Within RPBE on rescaled rev-vdW-DF2 geometries, subsurface interstitial O under the Sc-terminated ScSi(010) surface (axes c < a < b, the most weakly bound atom of an adsorbed layer of 10.3 O atoms/nm² (6 per cell), with the others left on the surface, most stable site up to 2.15 Å deep) (remark: the same calculation in rev-vdW-DF2 missed its lab check on pure metals; a whole plane shifted sideways, so it may depend on the slab's size; metastable, as a structure with another adatom moved lies lower; reference state: metastable, as a structure with a displaced host atom lies lower) is found to have an E − E(O on surface) of 0.70 eV.